DFT results

transition-state theory on r2SCAN+rVV10 predicts that (1-ethyl-1,4-cyclohexadiene)(ethylbenzene)ruthenium adsorbed on clean Cu(111) (1.48 nm² cell, gas at 10 Pa) has a log10 of the equilibrium fractional coverage by the intact molecule, ignoring reactions (250 °C) of -1.7. r2SCAN+rVV10 predicts that tris(methylcyclopentadienyl)yttrium adsorbed on amorphous Si₃N₄ film surface with NH₂ and NH site densities of 4.3 and 4.3 nm⁻², respectively (1.16 nm² cell) (remark: not checked against measurements; one patch of a glass that a learned potential made; the reference surface relaxed to a lower form; the slab has a lower form) has a molecular adsorption energy (negative if bound) of -1.46 eV.